1. BaAuZn2Pb (space group I4mm, no. 107): r²SCAN volume 25.0 Å³/atom
2. Cu2Mn2TeO6 (space group C2/m, no. 12): GGA-PBEsol (remark: not the ground state) energy of formation -1.02 eV/atom
3. α-cristobalite germanium oxide: GGA-PBEsol density 3.899 g/cm³, mean distance to the nearest neighbour 1.753 Å, lattice constant a 4.981 Å, mean distance from the Ge site to its 4 nearest neighbours 1.754 Å; vs measured: a = 4.99, c = 7.06 Å (α-cristobalite type); GeO2 (tetragonal, P42/mnm): density = 6.3 g/cm³
4. Mn2AgAl3 (space group P4/mmm, no. 123), uniaxial strain ε = -4.5% along [001]: PBEsol+SOC net moment 0.62 μB/atom
5. Sc4AsTeSeS (space group Imma, no. 74), Imma atomic arrangement with 50% mixed pairs: HSE (remark: doubtful: it includes the strain energy of another functional's geometry) energy relative to the P2/m order 1.478 meV/atom
6. ZnTiN2 (space group P3m1): GGA-PBEsol hole mass (harmonic mean over directions) 0.405 m_e, shear modulus (Hill average) 58.01 GPa, Young's modulus (Hill average) 159.6 GPa, elastic constant C11 304.8 GPa, elastic constant C12 215.5 GPa
7. Ti6MnCo (space group I4/mmm, no. 139), at 6 GPa: r²SCAN lattice constant a 4.165 Å, lattice constant c 13.32 Å, density 5.766 g/cm³, mean distance to the nearest neighbour 2.598 Å, shortest distance from Mn to its first shell of neighbours 2.538 Å, longest distance from Mn to its first shell of neighbours 2.538 Å
8. Mg4Ir4Ga2SiGe (space group I4mm, no. 107): HISS+SOC calculated band gap 0.00 eV